TiSiO4 [Cmmm], on the lattice of SnSiO4
functional: HSE06
calculated minimum vertical band gap: 2.437 eV

ordered W0.25Mo0.75S2 [P-6m2], -0.8% biaxial strain in the (0001) plane
functional: rVV10
average volume per atom: 18.3 Å³ per atom